DFT results

| Crystal | Symmetry | System | Method | Result |
|---|---|---|---|---|
| orthorhombic TlMoO2(PO4) | Fddd | - | hybrid DFT (HSE06) | computed smallest direct band-gap energy E_g,dir 3.91 eV; computed band gap in the presence of spin-orbit coupling 3.82 eV |
| trigonal Mg3SeS2 | P-3m1 | - | DFT (r2SCAN) | electron effective mass 0.35 mₑ |
| monoclinic Fe8Al2Ge | C2/m | (112) facet | DFT (r2SCAN) | surface energy σ 2.00 J m⁻² |
| rhombohedral YBi3O6 | R-3 | - | DFT (r2SCAN) | modulus of rigidity 33 GPa; tensile modulus 82 GPa |
| monoclinic ordered MgGe0.5Si0.5N2 | Pc | - | r2SCAN+rVV10 | modulus of rigidity 101 GPa; tensile modulus 255 GPa |
| triclinic Ga2GeO5 | P-1 | temperature: 300 | Boltzmann equation in r2SCAN | κ_l,avg at T = 300 K (r²SCAN) 9.69 W/m-K; lowest directional κ_L at 300 K (r2SCAN, phonon BTE) 8.13 W/m-K; ratio of κ_L in the most conductive direction to that in the least conductive at 300 K (Boltzmann transport, r²SCAN) 1.41; average phonon linewidth-to-frequency ratio at 300 K from the Boltzmann transport equation with r2SCAN 1.70 %; off-diagonal fraction κ_OD/κ_L at 300 K (BTE, r2SCAN) 6.00 % |
| tetragonal NaZn2GaTe4 | I-42m | - | r2SCAN+rVV10 | B_0 41 GPa |
| orthorhombic Ag2HgGeS4 | Pna2_1 | - | hybrid DFT (HSE06) | computed energy gap 1.52 eV |
| hexagonal Sc3Hf2Sb3 | P6_3/mcm | - | the Boltzmann equation for a metal (r2SCAN, scaled by Ziman's formula, with PBEsol's spin-orbit correction) | ρ_ph(77 K) from Ziman's formula (r2SCAN, with any SOC correction) 4.95 μΩ cm |
| tetragonal Sr2ZrNb4O9 | P4/mmm | - | DFT (r2SCAN) | formation energy per atom -2.92 eV/atom |
| tetragonal Sr2GaTaO6 | I4/m | - | r2SCANh | optical dielectric constant 4.00; minimum optical phonon frequency at q = 0 27 cm^-1; highest zone-centre phonon wavenumber with the longitudinal-optical (LO) correction 871 cm^-1 |
| ZnInGaTe4 | I-4 | - | r2SCANh | V/N 32.3 Å^3/atom |